Q: What does DFT (r2SCAN) give for ScGdTeO6 (P321, no. 150)?
A: The calculated density is 6.05 g/cm³, the decomposition energy (negative if stable) is -13 meV atom⁻¹ and the cohesive energy is 5.76 eV per atom.

Task: estimate the r²SCANh result for TcW7Lu15PbO48 (P1, no. 1).
Answer: atomic volume 12.0 Å³/atom

Q: What does DFT (r2SCAN) give for Al3Zn2Cd2Cu3Te8Se2 (C2, no. 5)?
A: The formation energy is -0.52 eV per atom.

Q: What does rev-vdW-DF2 give for BiTa2 (P4/nmm, no. 129)?
A: The magnetization M is 0.00 Bohr magnetons per atom.

Q: What does r²SCAN+rVV10 give for KNa5Si4B12 (P3m1)?
A: The atomic volume is 14.1 Å³/atom.

Task: estimate the r²SCAN+U result for a (100)-oriented surface of Cr2P4O13 (P2_1/c, no. 14).
Answer: surface energy γ 0.87 J m⁻²

Task: estimate the vdW-DF3-opt2 result for W18HgS35 (P3m1, no. 156).
Answer: atomic volume 17.9 Å³/atom

Task: estimate the r²SCAN+U result for a (001)-oriented surface of V4Mn3Ni3O16 (C222_1, no. 20) (remark: may be polar).
Answer: surface energy γ 1.05 J m⁻²